Simulation summary

Compound, Space group, Case, Functional, Defect formation energy at mid-gap under the most favorable growth conditions [eV], "Cu_i formation energy (EF at midgap, elemental Cu reference) [eV]"
Al2HfO5, Pbam, Cu interstitial defect, "the study of a defect (r2SCAN, against HSE06's band edges)", 2.77, 2.77